DFT results

formula, symmetry, method, remark, result
PdAl2Se4, I-42m, r²SCAN, -, density of electronic states g(E) within roughly 0.2 eV on either side of the Fermi level 0.631 states/eV per atom
ScZnAsO, P4/nmm, r²SCAN, -, ΔEf -1.9 eV atom⁻¹
CrMoSi3C5, R3m, PET-OMat-S (machine-learned potential), without LO-TO splitting, highest-frequency Γ mode without LO–TO splitting 790 cm⁻¹
WTe3Se8, R-3m, rVV10, -, bulk modulus B0 32 GPa
Be2SSe, I-42d, PBEsol, -, elastic-constant Debye temperature TD 548.6 K
Be4MgSe4Te, Imm2, HSE06, -, electron band mass 0.40 m_0
HfZrNiS4, Cm, HISS, -, cell volume per atom 19 Å^3/atom
Li3TaSSe3, R3m, PBEsol, doubtful, direction-averaged hole mass mh (harmonic mean) 1.613 m_0